First-principles data

At the rVV10 level, a neutral vacancy on the Se sublattice (V$_\text{Se}$) (site 8 of 10) in rhombohedral Mo1 Nb2 Se10 Ta2 [R3m] (45-atom host supercell) shows an electronic DOS in a window of about ±0.4 eV centered on the Fermi energy of 0.574 states/eV per atom. At the optPBE-vdW level, a neutral vacancy on the Mn sublattice (V$_\text{Mn}$) (site 2 of 2) in tetragonal Ge1 Mn3 [I4/mmm] (32-atom host supercell) shows an electronic DOS in a window of about ±0.4 eV centered on the Fermi energy of 0.781 states/eV per atom, a spin polarisation near the Fermi level of -33.18 %, a total magnetization of the cell of 5.916 Bohr magnetons and a highest spin magnetic moment among all atomic sites of 2.630 Bohr magnetons. At the LDA level, Hf2Ti3Rh [R-3m] shows an electronic DOS in a window of about ±0.4 eV centered on the Fermi energy of 1.212 states/eV per atom. According to r²SCAN, tetragonal Hf5 Sb2 Sn1 [I4/mcm] has an electronic DOS in a window of about ±0.4 eV centered on the Fermi energy of 0.653 states/eV per atom. According to r²SCAN, AlB2-type TaB2 [P6/mmm] has an electronic DOS in a window of about ±0.4 eV centered on the Fermi energy of 0.309 states/eV per atom. At the r²SCAN level, rhombohedral F6 Pd1 Zr1 [R$\bar{3}$] (remark: doubtful: it relaxed to a cell whose proportions differ from the given one's by over 8%) shows an electronic DOS in a window of about ±0.4 eV centered on the Fermi energy of 0.646 states/eV per atom. According to HSE, a neutral Y interstitial (Y$_\text{i}$) in tetragonal Ga4 Pt3 Ru1 Y2 [P$\bar{4}$m2] (30-atom host supercell) has an electronic DOS in a window of about ±0.4 eV centered on the Fermi energy of 0.331 states/eV per atom. At the TM level, monoclinic Al1 Ga3 N2 P2 [Cm] shows an electronic DOS in a window of about ±0.4 eV centered on the Fermi energy of 0.072 states/eV per atom. According to HSE, a neutral vacancy on the Hf sublattice (V$_\text{Hf}$) in hexagonal C2 Hf1 Ti3 [P6$_3$/mmc] (48-atom host supercell) has an electronic DOS in a window of about ±0.4 eV centered on the Fermi energy of 0.439 states/eV per atom. At the r²SCAN+D3(BJ) level, monoclinic Pt2 S2 Se1 Te1 [Cm] shows an electronic DOS in a window of about ±0.4 eV centered on the Fermi energy of 0.186 states/eV per atom. According to r²SCAN, tetragonal Ag1 Al1 Ba1 Ge2 [I$\bar{4}$m2] has an electronic DOS in a window of about ±0.4 eV centered on the Fermi energy of 0.306 states/eV per atom. At the r²SCAN+SOC level, an Au dopant on an Ag site (Au$_\text{Ag}$) (next to 8 Ag and 4 Cu) in tetragonal Ag4 Cu1 [I4/mmm] (sublattice concentration 1/20) shows an electronic DOS in a window of about ±0.4 eV centered on the Fermi energy of 0.252 states/eV per atom. At the SCAN level, tetragonal Mo1 Ni4 [I4/m] shows an electronic DOS in a window of about ±0.4 eV centered on the Fermi energy of 1.037 states/eV per atom. At the r²SCAN+SOC level, a Pt dopant on a Nb site (Pt$_\text{Nb}$) (next to 2 Au and 12 Nb) in tetragonal Au2 Nb3 [I4/mmm] (sublattice concentration 1/15) shows an electronic DOS in a window of about ±0.4 eV centered on the Fermi energy of 0.688 states/eV per atom. According to GGA-PBEsol, a N dopant on a B site (N$_\text{B}$) in AlB2-type molybdenum diboride (with 2.78% nitrogen) has an electronic DOS in a window of about ±0.4 eV centered on the Fermi energy of 0.412 states/eV per atom. According to BEEF-vdW, a neutral vacancy on the Zn sublattice (V$_\text{Zn}$) in tetragonal Ni3 Zn1 [I4/mmm] (32-atom host supercell) has an electronic DOS in a window of about ±0.4 eV centered on the Fermi energy of 1.159 states/eV per atom, a spin polarisation near the Fermi level of -39.48 %, a total magnetization of the cell of 8.786 Bohr magnetons and a highest spin magnetic moment among all atomic sites of 0.472 Bohr magnetons. At the GGA-PBEsol level, a Zn dopant on a Pd site (Zn$_\text{Pd}$) in orthorhombic Pd2 Si2 U1 [Fmmm] (sublattice concentration 1/12) shows an electronic DOS in a window of about ±0.4 eV centered on the Fermi energy of 1.432 states/eV per atom, a total magnetization of the cell of 0.000 Bohr magnetons and a highest spin magnetic moment among all atomic sites of 1.907 Bohr magnetons. According to r²SCAN+rVV10, a Pd dopant on a Ru site (Pd$_\text{Ru}$) (next to 1 Ag, 7 Al, 2 Co and 4 Ru) in monoclinic Ag1 Al5 Co1 Ru3 [Cm] (sublattice concentration 1/9) has an electronic DOS in a window of about ±0.4 eV centered on the Fermi energy of 0.396 states/eV per atom, a spin polarisation near the Fermi level of -17.43 %, a total magnetization of the cell of 7.184 Bohr magnetons and a highest spin magnetic moment among all atomic sites of 2.042 Bohr magnetons. According to HSE12s, a Re dopant on a W site (Re$_\text{W}$) in rhombohedral Ti1 W3 [R$\bar{3}$m] (sublattice concentration 1/24) has an electronic DOS in a window of about ±0.4 eV centered on the Fermi energy of 0.617 states/eV per atom. According to HSE12+SOC, a 2D sheet of Nb2 Se6 Ti1 has an electronic DOS in a window of about ±0.4 eV centered on the Fermi energy of 0.403 states/eV per atom. At the r²SCAN level, a Ru dopant on a Fe site (Ru$_\text{Fe}$) in trigonal Co3 Fe1 [P$\bar{3}$m1] (with 12.5% ruthenium) shows an electronic DOS in a window of about ±0.4 eV centered on the Fermi energy of 0.944 states/eV per atom, a spin polarisation near the Fermi level of -58.57 %, a total magnetization of the cell of 59.43 Bohr magnetons and a highest spin magnetic moment among all atomic sites of 2.696 Bohr magnetons. According to r²SCAN, Sn8Si7C [P1] has an electronic DOS in a window of about ±0.4 eV centered on the Fermi energy of 0.119 states/eV per atom. At the GAM level, a Mo dopant on an Au site (Mo$_\text{Au}$) in delta-AuSn (sublattice concentration 1/16) shows an electronic DOS in a window of about ±0.4 eV centered on the Fermi energy of 0.439 states/eV per atom. At the LDA level, tetragonal Cd1 S2 Sn1 [P4/mmm] shows an electronic DOS in a window of about ±0.4 eV centered on the Fermi energy of 0.174 states/eV per atom. According to HSE, a Mn dopant on a vanadium site (Mn$_\text{V}$) (next to 8 V) in cubic Ru1 V7 [Im$\bar{3}$m] (sublattice concentration 1/28) has an electronic DOS in a window of about ±0.4 eV centered on the Fermi energy of 0.940 states/eV per atom. According to GGA-PBEsol, an In dopant on a vanadium site (In$_\text{V}$) in D022 VPt$_3$ (sublattice concentration 1/9) has an electronic DOS in a window of about ±0.4 eV centered on the Fermi energy of 0.947 states/eV per atom and a spin polarisation near the Fermi level of 4.78 %. At the r²SCAN level, a neutral Hf antisite on the Ir site (Hf$_\text{Ir}$) (12-fold site) in hexagonal Hf1 Ir6 Si4 [P$\bar{6}$m2] (33-atom host supercell) shows an electronic DOS in a window of about ±0.4 eV centered on the Fermi energy of 0.388 states/eV per atom. According to r²SCAN, Ru substituting for Co in a sheet of CoO2 (1 in 12) (remark: doubtful) has an electronic DOS in a window of about ±0.4 eV centered on the Fermi energy of 0.348 states/eV per atom. At the GGA-PBEsol level, rhombohedral Pd3 Se2 Tl2 [R$\bar{3}$m] shows an electronic DOS in a window of about ±0.4 eV centered on the Fermi energy of 0.504 states/eV per atom, a shear modulus (VRH average) of 19.54 GPa, an E$_{VRH}$ of 53.38 GPa, an elastic stiffness coefficient c$_{11}$ of 99.55 GPa, an elastic stiffness coefficient c$_{12}$ of 65.26 GPa and an elastic stiffness coefficient c$_{13}$ of 43.34 GPa. At the HSE level, a neutral Ni vacancy (site 5 of 7) in Cr2Ni13 [P-1] (30-atom cell) shows an electronic DOS in a window of about ±0.4 eV centered on the Fermi energy of 0.330 states/eV per atom, a spin polarisation near the Fermi level of -13.36 %, a total magnetization of the cell of 32.37 Bohr magnetons and a highest spin magnetic moment among all atomic sites of 3.244 Bohr magnetons. At the r²SCAN level, cubic Ni1 Ti2 W1 [Fm$\bar{3}$m] shows an electronic DOS in a window of about ±0.4 eV centered on the Fermi energy of 0.613 states/eV per atom. At the GGA-PBEsol level, Mn substituting for Ir in La2IrGe3 [Fmmm] (1 in 4) shows an electronic DOS in a window of about ±0.4 eV centered on the Fermi energy of 0.545 states/eV per atom, a spin polarisation near the Fermi level of -13.35 %, a total magnetization of the cell of 2.689 Bohr magnetons and a highest spin magnetic moment among all atomic sites of 2.814 Bohr magnetons.